crystal & case & theory & remark & Bader charge of the Cu atom [e] & total Bader charge of the ligands [e] & outward displacement of the Cu atom [Å] & length of the Cu atom's shortest bond to the surface [Å] & number of the Cu atom's remaining bonds to the surface \\
\hline
(001) facet of CuCl2 & top Cu atom (originally bonded to 4 Cl) carrying 1 N2H4, 1.67 nm² surface cell & r2SCAN+rVV10 & a lower magnetic state may exist; a state may be metastable & 0.98 & 0.31 & 1.43 & 2.29 & 4 \\